DFT results

compound & space group & case & method & remark & result \\
\hline
Ni$_8$Al & I4/mmm, tetragonal & - & DFT (r2SCAN) & doubtful: it includes the strain energy of another functional's geometry & E$_f$ -0.17 eV per atom \\
Mg$_3$Y$_3$PtSi$_2$ & P$\bar{6}$2m, hexagonal & (10$\bar{1}$0) slab, 6.2 Å film & r²SCAN+SOC & - & mean density of states in a window of roughly ±0.2 eV centred on E$_F$ 0.412 states/eV per atom \\
Hf2VC3 & I4/mmm & (001) surface, 13.3 Å film & optB88-vdW & - & vacuum work function 3.61 eV \\
Ta$_5$Mn$_4$Fe & P4/mmm, tetragonal & (110) slab, 8.6 Å film & hybrid DFT (HSE06) & doubtful & vacuum work function 4.63 eV \\